DFT results

a symmetry test for piezoelectricity run on diaspore (AlO(OH)) (No. 62) finished: maximum piezoelectric energy-harvesting FOM (e31,f)²/(ε_0ε_r) = 0.0 GPa, hydrostatic piezoelectric coefficient d_h = 0.0 pC/N, largest shear component of the piezoelectric tensor d_ij = 0.0 pC/N, maximum thickness-shear electromechanical coupling coefficient k² = 0.0 %
r²SCAN, from the optical spectrum run on Li4CuZnSi2 (No. 115) finished: ω_p,intra = 5.48 eV